Computed values

[r2SCAN+rVV10] α-cristobalite SiO2(101) with 4.9 single silanols per nm², O atom (in Cl3H2HfO3Ti; bonded to H and Hf; accepting an H bond from O) of the adsorbed product of the step Hf-O-H* + TiCl4 → Hf-O-TiCl3* + HCl (earlier: HfCl4 binds at O-H and loses Cl as HCl, then H2O replaces the grafted group's Cl with OH, releasing HCl (three times)), coverage 0.61 per nm² (remark: the product may have lower forms): O–H bond length = 0.96 angstrom, O–Hf bond length = 1.95 angstrom, H-bond distance as acceptor, measured to the H on the donor O = 1.86 angstrom, height above the topmost non-hydrogen atom of the adsorbate-free surface = 1.6 angstrom
[r2SCAN+rVV10] Al₂O₃(0001) (α phase, clean surface), O atom (bonded to H and O, and to Al of the surface) of intact adsorbed H2O2, surface coverage 0.73 nm⁻²: O–H bond length = 0.98 angstrom, O–O bond length = 1.46 angstrom, interatomic distance of the O-Al bond (adsorbate to substrate) = 1.93 angstrom, height above the topmost non-hydrogen atom of the adsorbate-free surface = 2.1 angstrom